DFT results

Within DD-RSH-CAM, CdZn2Te3 (space group No. 9) (biaxial ε_∥ = +0.75%, (001) plane) is found to have a calculated smallest direct gap of 2.167 eV.
Within LDA, In2AlPSb2 (space group No. 8) (external pressure of 4 GPa) is found to have a calculated smallest direct gap of 0.562 eV.